First-principles data

The magnesium-nitrogen pair (Mg$_{\mathrm{Zr}}$–N$_{\mathrm{O}}$) in m-ZrO$_2$ (charge +3, on the O site with 3 Zr at 2.05 to 2.16 Å, atom: O with 1 N at 1.28 Å, 1 Mg at 2.24 Å and 2 Zr at 2.44 to 2.59 Å, 1.3 Å from the defect) was studied in PBEsol ΔSCF on r2SCAN geometries (remark: such values missed their lab check; less sure, as charge may have moved towards the hole), where its oxygen 1s core-electron binding energy minus its value at the same site in the defect-free lattice equals 4.17 eV and its O 1s core-level binding energy shift relative to the average over O sites in the perfect crystal equals 3.95 eV.